Calculated properties

InGaZnO4 in the amorphous state, Zn atom (neighbours O at 1.88, 1.91, 1.98 and 2.06 Å; nearest metal In at 2.92 Å; 2.21 Å from the defect) at interstitial H (charge +1; as a hydroxyl; nearest metals Zn at 2.2 Å, In at 2.5 Å, In at 2.6 Å, Ga at 2.6 Å and In at 2.7 Å) / r2SCAN ΔSCF (remark: not checked against measurements; a learned potential made the glass; without the cell's charged background, about 0.2 eV higher per unit of positive charge) / core-electron binding energy shift ΔCEBE of Zn 2p from the Zn mean in the defect-free film: 0.53 eV